formula & symmetry & system & method & remark & result \\
\hline
($\bar{1}$11) HfF$_4$ surface & - & reaction Hf(C2H5)2* + 2 F* → Hf vacancy + HfF2(C2H5)2(g) at a top Hf atom (originally bonded to 6 F), lateral cell area of 1.78 nm² & HSE06-D3(BJ)//r2SCAN+rVV10 & not checked against measurements & E$_{des}$ of the etch product 2.87 eV \\
CHCCCHCHO on Rh(100) & - & - & optB88-vdW//rev-vdW-DF2 & the same calculation in rev-vdW-DF2 missed its lab check & energy of formation from CH$_4$(g), H$_2$O(g) and H$_2$(g) 5.24 eV \\
Be (beryllium) & P6$_3$/mmc & under uniaxial tension along [10$\bar{1}$0], all other stress components relaxed & DFT (r2SCAN) & - & lateral strain in the [$\bar{1}$2$\bar{1}$0] direction at 15% elongation -0.1 %; lateral strain in the [$\bar{1}$2$\bar{1}$0] direction at 17.5% elongation -0.2 %; lateral strain in the [$\bar{1}$2$\bar{1}$0] direction at 20% elongation -0.5 %; lateral strain in the [$\bar{1}$2$\bar{1}$0] direction at 22.5% elongation -0.8 %; lateral strain in the [$\bar{1}$2$\bar{1}$0] direction at 25% elongation -1.1 %; lateral strain in the [$\bar{1}$2$\bar{1}$0] direction at 27.5% elongation -1.4 % \\
luzonite Ga$_{0.75}$Al$_{0.25}$As & P$\bar{4}$3m & point defect C$_{Ga}$, atomically ordered alloy & r2SCAN with HSE06 band edges & this method missed its lab check & highest stable charge state 1 e; lowest stable net charge -1 e \\
clean gold (111) surface & - & ordered monolayer of the carboxylic acid C12H24O2 (R-COOH → RCOO* + ½ H2, R = undecyl), packing density 4.58 molecules/nm², 1 per supercell & rev-vdW-DF2 & without the herringbone reconstruction & number of tail bonds in the gauche conformation 0 per cell; average number of bonds to the surface 2 per molecule; average O(molecule)–Au(surface) bond distance 2.24 angstrom \\
monoclinic HfO$_2$($\bar{1}$11) hydroxylated to 2.3 bridged and 2.3 terminal OH groups/nm² & - & C atom (in C3H7AlO; bonded to H, O and 2 C) of the adsorbed product of the step O-H* + O-AlMe(OiPr)* → (O)2Al(OiPr)* + CH4 (earlier: AlMe2(OiPr) monomer binds at O-H and loses Me as CH4), adsorbed at a surface density of 0.76 × 10¹⁴ per cm² & r2SCAN ΔSCF on r2SCAN+rVV10 geometries & not checked against measurements; the product may have lower forms & C 1s binding energy shift relative to C bonded to H, O and 2 C in gas-phase AlMe2(OiPr) -0.42 eV; initial-state part of the C 1s shift (relative to C bonded to H, O and 2 C in gaseous AlMe2(OiPr)) 0.66 eV; screening (final-state) part of the C 1s binding-energy shift vs. C bonded to H, O and 2 C in gas-phase dimethylaluminum isopropoxide -1.08 eV \\
Al(C$_2$H$_5$)$_2$Cl* on Al-terminated D0₂₃ (tI16) ZrAl$_3$(110) & - & - & rev-vdW-DF2 & some starts fell apart, so it may be short-lived & shortest Al_ads–Al_surf distance 2.75 angstrom; shortest Al-Zr distance (adsorbate Al, surface Zr) 2.86 angstrom; shortest C-Al distance (adsorbate C, surface Al) 2.11 angstrom; shortest Cl-Al distance (adsorbate Cl, surface Al) 2.37 angstrom; longest intra-adsorbate Al-C bond length 2.48 angstrom; intra-adsorbate C–C bond length 1.53 angstrom \\
CH$_3$CHCH_ads → CH$_2$CHCH_ads + H_ads on aluminum-terminated NiAl(100) & - & - & harmonic transition-state theory on rev-vdW-DF2 & this method missed its lab check on barriers & log10 of the rate constant of the forward reaction in s⁻¹ at 200 °C 4.0; log10 of the rate constant of the forward reaction in s⁻¹ at 300 °C 5.6; log10 of the rate constant of the forward reaction in s⁻¹ at 400 °C 6.7; log10(k$_{rev}$/s⁻¹) at 300 °C, per site at unit coverages 1.0 \\
rocksalt-structured AlN with 2.08% of its cation sites taken by Li and 4.17% by Ti & - & relaxed lattice parameters and positions (zero stress), one Al$_{45}$Ti$_2$LiN$_{48}$ SQS, no configurational averaging & DFT (LDA) & the same calculation in r2SCAN+rVV10 missed its lab check & energy relative to the wurtzite phase 141.8 meV per formula unit \\
hexagonal boron nitride & - & B$_{N}$-O$_{N}$, at the experimental lattice parameters, charge state +1 & DFT (r2SCAN) & - & Q_B (Bader, single atom at r = 0.8 Å from the defect centre) 1.00 e; Q_B (Bader, single atom at r = 1.3 Å from the defect centre) 0.69 e; Q_B (Bader, single atom at r = 1.9 Å from the defect centre) 2.24 e; Q_B (Bader, single atom at r = 2.1 Å from the defect centre) 1.22 e; mean Bader charge per atom for 2 N atoms lying 2.2 Å from the defect center -2.20 e; Q_B (Bader, single atom at r = 2.7 Å from the defect centre) 2.25 e \\
gaseous InMe3(NMe3) & - & name: trimethyl(trimethylamine)indium & G0W0@ωB97X-D3(BJ)//ωB97X-D3(BJ) & not checked against measurements & IE of occupied level 8, numbered from the top with degenerate levels merged 14.8 eV; IE of occupied level 9, numbered from the top with degenerate levels merged 16.7 eV; IE of occupied level 10, numbered from the top with degenerate levels merged 17.1 eV; IE of occupied level 11, numbered from the top with degenerate levels merged 20.5 eV; IE of occupied level 12, numbered from the top with degenerate levels merged 20.7 eV; IE of occupied level 13, numbered from the top with degenerate levels merged 21.1 eV \\
interstitial H near the HfO$_2$/GaN(0001) interface & - & 1.2 Å into the GaN from interface 1, the Ga face, (0001), of GaN against HfO2, bonded to 1 N at charge +1, bonded to 1 Ga + 1 Hf at charge -1 & hybrid DFT (HSE06) & one site in one model & net spin moment of the cell at charge +1 0.00 μB; shortest bond length of the H atom, to N, charge state +1 1.018 angstrom; IAO charge of the H atom, charge state +1 0.25 e \\
NbC (columbium carbide) & Fm$\bar{3}$m & point defect F$_{i}$, another low-energy configuration, substitutional F on the C sublattice with the ejected C left off-lattice, F with 6 Nb and 4 C neighbors and 0.42 Å from the closest C site of the perfect crystal & PBEsol on rescaled r2SCAN geometries & not checked against measurements & energy above the r2SCAN ground-state configuration (F coordinated by 6 Nb and 4 C, host C displaced from its lattice position, ZPE not included) 0.25 eV \\
aqueous Si-O scission with F⁻ as the etching species (Si(OSiH$_3$)F$_2$-OSiH$_3$ cluster for SiO$_2$) & - & 6 additional explicit water molecules, 1 M etchant, associative mechanism & B3LYP-D4/C-PCM & this method missed its lab check & Gibbs free energy increase at 25 °C between the two points that define the ωB97M-V barrier 41.4 kJ/mol \\
V2AlC & P63/mmc & interstitial Mg & DFT (r2SCAN) & not checked against measurements; it pushes an atom of Al off its site & solution energy of Mg relative to bulk Mg 4.68 eV \\
WSi2 & I4/mmm & free-standing 1.14 nm thick (110) film, 5 atomic layers, with 5.6 Cl atoms/nm² adsorbed in an ordered layer on the top face & PBEsol on rescaled r2SCAN geometries & - & DOS at E$_F$ per conductor atom 0.558 states/(eV atom) \\
W (wolfram) & Pm$\bar{3}$n & point defect S$_{i}$, lowest-energy site, S coordinated by 5 W & DFT (r2SCAN) & - & Bader charge on S -1.26 e; QTAIM atomic basin volume of S 13.0 Å^3 \\
In-Zn-O in the amorphous phase (In:Zn at. ratio 1:2) & - & O atom (bonded to 2 In and 2 Zn; 3.84 Å from the defect) at an O vacancy holding one H (charge +1; as H on metal; the missing O was bonded to 2 In and 2 Zn; nearest metals Zn at 1.9 Å, In at 2.1 Å, In at 2.2 Å, Zn at 2.7 Å and Zn at 3.4 Å) & LAK on r2SCAN geometries & such values missed their lab check; a learned potential made the glass; includes a lasting rearrangement of the glass & oxygen-17 quadrupolar coupling C_Q 1.49 MHz \\
protolytic elimination of HF from RhF$_6$ + H$_2$O$_2$ to form Rh(OOH)F$_5$ in the gas phase & - & - & ωB97X-D3(BJ) & - & entropy of the doublet transition state relative to the separated reactants at 298 K and 1 bar -122.1 J/(mol K); ΔZPE‡ (doublet, relative to separated reactants) -3.7 kJ/mol \\
SiHI$_2$* on Ni/Si-terminated NiSi(111) bearing 0.6 pre-adsorbed 1,4-diisopropyl-1,4-diazabutadiene (iPr-dad) molecules per nm² & - & 1.54 nm² cell, iPr-dad: 1,4-diisopropyl-1,4-diazabutadiene & RPBE//rev-vdW-DF2 & the same calculation in rev-vdW-DF2 missed its lab check on clean surfaces & energy of formation from HI(g), SiH$_4$(g) and H$_2$(g) -1.72 eV \\
3C-carborundum & F$\bar{4}$3m & point defect Rh$_{Si}$, 3C polytype, charge -1, spin 1, about Cs symmetry, nucleus: C with 4 Si at 1.88 to 1.90 Å, 4.76 Å from the atom with the most spin, mean of 4 alike, the higher in isotropic coupling's size of 2 such & r2SCAN on HSE06 geometries & the ground state is unsure; in a test radical the isotropic part was over 25% off the all-electron value & carbon-13 contact hyperfine coupling 7.76 MHz; b(¹³C) (where A∥ = a + 2b) 0.42 MHz \\
a regular O atom (as a self-trapping site) near the interface of amorphous Al2O3 on amorphous InGaZn4O7 & - & 3.0 Å into the amorphous Al2O3 from interface 1, at a site bonded to 2 Al & DFT (r2SCAN) & one site in one model; shallow levels aren't counted & Fermi-level-independent charge state in the band gap of amorphous InGaZn$_4$O$_7$ 0.00 e \\
interstitial C defect in the near-interface region of an Al$_2$O$_3$/4H-SiC(0001) stack & - & 1.7 Å into the amorphous Al2O3 from interface 2, the C face, (000-1), of 4H-SiC against Al2O3, bonded to 1 Al + 2 O at charge 0, bonded to 2 Al + 1 O at charge -4, Fermi level at the VBM of 4H-SiC, against graphite & hybrid DFT (HSE06) & one site in one model; includes a wider rearrangement of the stack; involves a charge that breaks a bond of the interface's own; the defect moves or rebonds away from this site; not converged with the cell's size; not checked against measurements & E^f (q = -2) 4.56 eV; E^f (q = -3) 7.77 eV; E^f (q = -4) 9.80 eV \\
wurtzite aluminium nitride & - & Be$_{Al}$-Ca$_{Al}$, charge -1, spin 1/2, about C1 symmetry, nucleus: Al with 4 N at 1.88 to 1.90 Å, 4.35 Å from the atom with the most spin & hybrid DFT (HSE06) & - & ²⁷Al C$_Q$ 1.93 MHz; EFG asymmetry (V$_{xx}$ − V$_{yy}$)/V$_{zz}$ 0.60; integrated spin magnetization in the atom's Voronoi volume 0.010 electrons; s-orbital spin population in the atom's PAW sphere 0.001 electrons; local p-channel spin population (PAW-sphere projection) 0.006 electrons; d-projected spin magnetization within the atom's PAW sphere 0.002 electrons \\
hydrogen-terminated Ge(110) surface & - & neutral Te atom on Ge's site, 1.36 nm² slab cell & RPBE//r2SCAN+rVV10 & r2SCAN+rVV10 missed its lab check & total-energy difference E$_{surface}$ layer − E$_{6th}$ layer -1.24 eV; segregation energy, 6th atomic layer → 3rd atomic layer (negative = favourable) -0.08 eV; layer-6-to-layer-4 segregation energy, negative values favour segregation -0.05 eV; energy of segregation from the sixth to the first atomic layer, with the H on the top-layer site released as ½ H$_2$ gas (negative if favourable) -1.73 eV \\
outward N diffusion at NiSi$_2$(111) (Si-terminated) & - & weakest-bound N_ads of 3 per cell (5.9 atoms nm⁻²), starting 2.58–5.16 Å below the surface and ending in the first 2.58 Å below it, both at minimum-energy sites, coadsorbates staying on the surface & r2SCAN+rVV10 on rescaled rev-vdW-DF2 geometries & not checked against measurements; the layer reconstructs the surface, and other reconstructions may be lower; a whole plane shifted sideways, so it may depend on the slab's size; not the effective barrier, as the route passes a lower minimum that would trap the atom & energy of the saddle point relative to the starting site, without zero-point energy 0.46 eV \\
wurtzite indium mononitride & P6$_3$mc & point defect Ta$_{In}$, +2 charge state, 1 × 10²⁰ defects per cm³, excluding phonon scattering by free carriers & r2SCAN + T-matrix and Boltzmann transport & this method missed its lab check on dopants that give free carriers; the defect's scattering is probably a little low & average rate of phonon scattering by defects at 0.5 THz from bond-stiffness changes alone 0.0075 ns⁻¹; average rate of phonon scattering by defects at 1 THz from bond-stiffness changes alone 0.14 ns⁻¹; average rate of phonon scattering by defects at 1.5 THz from bond-stiffness changes alone 0.89 ns⁻¹; average rate of phonon scattering by defects at 2 THz from bond-stiffness changes alone 3.5 ns⁻¹; average rate of phonon scattering by defects at 3 THz from bond-stiffness changes alone 27 ns⁻¹; average rate of phonon scattering by defects at 4 THz from bond-stiffness changes alone 48 ns⁻¹ \\
hydrogen interstitial defect in a-Sn-Zn-O, Sn/Zn = 1/2 & - & 154-atom supercell, sample 3 & DFT (r2SCAN) & a learned potential made the glass; not checked against measurements; the RPA puts such levels lower in energy & E$_c$ − E(+1/-1) between the ground-state sites of the two charge states (q = -1: hydride only) -0.94 eV; energy separation E$_C$ − E$_T$ for the +1/-1 transition between the lowest-energy sites of the two charge states -0.52 eV \\
parallel MoGe$_2$N$_4$ bilayer with the top layer sliding from AbBcBbA BcCaCcB to AbBcBbA CaAbAaC stacking & - & stacking listed bottom to top, anions in uppercase & rev-vdW-DF2 & not checked against measurements & shear domain-wall energy per unit length in the FK model 1.501 eV/nm; tensile domain-wall energy per unit length in the FK model 2.564 eV/nm; tensile soliton width (Frenkel-Kontorova model) 10.78 nm \\
zinc-blende ZnSe & - & point defect V$_{Se}$, net spin moment: 1 μB for charge +1, 0 μB for charge 0 & DFT (r2SCAN) & one charge is never the lowest (negative U); from an extrapolated curve; such values missed their lab check & lattice relaxation energy in charge state +1, starting from the relaxed structure of charge state 0 1.19 eV \\
clean GaN(10$\bar{1}$0) surface with an adsorbed Ti_4 cluster & - & most stable configuration found, no reaction with the surface & HSE06+D3(BJ)//r2SCAN+rVV10 & the same calculation in r2SCAN+rVV10 missed its lab check; rests on an intact structure that is metastable against reacting with the surface; the flat form isn't level & E$_b$/n relative to isolated gas-phase atoms (positive = bound) 4.21 eV; energy to split into supported clusters of 2 and 2 atoms -0.86 eV \\
Ru (elemental ruthenium) & P6$_3$/mmc & C-Cl pair, with C interstitial and Cl substituting off-center for Ru,, supercell of 96 sites, d(C–Cl) = 2.46 Å, no host neighbors in common, CN(C–Ru) = 5, CN(Cl–Ru) = 3 & DFT (r2SCAN) & not checked against measurements; may include binding to the vacancy beside Cl; the interaction reaches far, so further shells and periodic images may matter & pair binding energy (positive when binding is favorable) 0.575 eV \\